Simulation summary

With r²SCAN, we obtain for Ge2LaPd5Y (P4/mmm) an interband part of Im ε(ω) at a photon energy of 3 eV of 10 and an interband part of Im ε(ω) at a photon energy of 5 eV of 7.5.
Calculations on GdPt4In (F-43m) with r²SCAN yield a dNN(Pt–Pt) of 2.68 angstrom, a distance between the nearest gadolinium and platinum atoms of 3.15 angstrom and a distance between the nearest platinum and indium atoms of 3.15 angstrom.
With HSE06, we obtain for Am2CO5 (Cmcm) a calculated lowest direct bandgap of 2.93 eV.
Calculations on Bi2ClRhS4 (C2/m) with r2SCAN+rVV10 shifted to the HSE06 gap yield a calculated offset of the absorption onset above the band gap of 0.30 eV, an E_onset (direct absorption, α = 10/μm) of 2.11 eV, an α_direct at λ = 589 nm of 9.6 per μm and a photovoltaic efficiency limit of a 0.5 μm film from direct optical transitions of 22.1 %.